DFT results

## NiPt7Al4 [Pm]
TM results
remark: doubtful: it includes the strain energy of another functional's geometry
ΔEf: -0.79 eV atom⁻¹

## Mo2Mn2VCo [C2/m]
DFT (r2SCAN) results
remark: doubtful: the reference from which the result counts may be unsound
ΔEf: 0.11 eV atom⁻¹

## Pd2Au7CuSn6 [Pm]
DFT (r2SCAN) results
ΔEf: -0.12 eV atom⁻¹

## IrRhZnIn [P-43m]
r2SCAN+SOC results
remark: doubtful: it includes the strain energy of another functional's geometry
ΔEf: -0.33 eV atom⁻¹

## K2HfH4F2 [Amm2]
DFT-PBEsol results
ΔEf: -1.39 eV atom⁻¹

## Sc2Fe3Al [P6_3/mmc]
hybrid DFT (HSE06) results
remark: doubtful: it includes the strain energy of another functional's geometry
ΔEf: -0.10 eV atom⁻¹

## Hf3CSb [Cmcm]
MS0 results
remark: doubtful: it includes the strain energy of another functional's geometry
ΔEf: -0.74 eV atom⁻¹

## HfTa5Mo4 [P4/mmm]
MACE-MPA-0 (machine-learned potential) results
ΔEf: -0.13 eV atom⁻¹

## TaWS3Te [Cm], nanosheet, 1L
optB88-vdW results
ΔEf: -0.81 eV atom⁻¹

## MgBePb2P4 [I-4]
DFT (LDA) results
remark: doubtful: it includes the strain energy of another functional's geometry
ΔEf: -0.05 eV atom⁻¹

## Ba2Ga3Si [P-6m2]
DFT-PBEsol results
ΔEf: -0.49 eV atom⁻¹

## In8N2As4BiSb [Cm]
PET-OMAD-S (machine-learned potential) results
ΔEf: 0.10 eV atom⁻¹

## Rb4KNaAs2 [P-6m2]
hybrid DFT (HSE06) results
ΔEf: -0.34 eV atom⁻¹

## BaBi3 [Pm-3m]
vdW-DF3-opt2 results
remark: doubtful: it includes the strain energy of another functional's geometry
ΔEf: -0.52 eV atom⁻¹

## Hg2SnGeAs3P [P1]
BEEF-vdW results
ΔEf: 0.09 eV atom⁻¹

## In6BiSb2Se3 [C2/m]
BEEF-vdW results
ΔEf: -0.21 eV atom⁻¹